First-principles data

Q: What does HSE06@PBE give for a two-dimensional crystal of SnGeSe$_{2}$ in No. 26 (3-layer-thick film) (remark: doubtful)?
A: The electron affinity is 4.14 eV.

Q: What does LDA give for ThCr2Si2-type BaCo$_{2}$As$_{2}$?
A: The magnetic moment is 0.16 μB/atom.

Task: estimate the PBEsol result for TiTaC$_{2}$ in No. 10.
Answer: calculated band gap 0.00 eV

Task: estimate the PBEsol result for P substituting for O (next to 3 Mg and 3 Zn) in Mg3Zn2O5 in R-3m (1 in 20).
Answer: lattice constant a 3.030 Å, lattice constant c 37.49 Å, mean distance from the doped site to its 6 nearest neighbours 2.319 Å and change in volume per atom 4.549 %

Task: estimate the PBEsol result for a (111) slab of L12 Pd$_{3}$Fe in No. 221 (8.8 Å thick film) (remark: doubtful).
Answer: density of states within about 0.2 eV of the Fermi level 0.921 states/eV per atom and spin polarisation near the Fermi level -40.47 %

Q: What does PBEsol give for a (11-20) slab of Ca$_{2}$Y$_{2}$CAs$_{2}$ in No. 187 (6.2 Å thick film)?
A: The surface energy is 0.92 J/m2.

Q: What does PBE0@PBE give for the (110) surface of rock-salt BaS in Fm-3m (11.4 Å film)?
A: The calculated smallest direct gap is 3.324 eV.
As measured, bulk BaS (NaCl structure, Fm-3m) has a smallest direct gap of 3.94 eV (2 K, at X).

Task: estimate the PBEsol result for ScInGa2O6 in R3.
Answer: density 6.050 g/cm³, mean distance to the nearest neighbour 1.970 Å, lattice constant a 5.221 Å, lattice constant c 13.79 Å and mean distance from Ga to its 6 nearest neighbours 2.024 Å

Task: estimate the PBE0@PBE result for the (0001) surface of β-Si3N4 in P63/m (4.4 Å film).
Answer: electron affinity 3.79 eV
Measurements on Si3N4 (amorphous) find an electron affinity of 2.1 eV.

Q: What does PBE give for Sn$_{4}$Se$_{7}$S in No. 160 (remark: doubtful: the cells may differ in a second way, such as a distortion that only some of them made, so their differences needn't come from the stated change)?
A: The calculated band gap is 0.36 eV.

Task: estimate the Stillinger-Weber (force field) result for Hg$_{2}$STe in No. 160.
Answer: volume 29.0 Å³/atom

Task: estimate the r2SCAN result for Pb$_{\mathrm{Sb}}$ (5-fold site) in LaPd$_{2}$Sb$_{2}$ in No. 129 (doped with 25% lead).
Answer: lattice constant a 4.732 Å, lattice constant c 10.44 Å, mean distance from the doped site to its 5 nearest neighbours 2.749 Å and change in volume per atom 1.749 %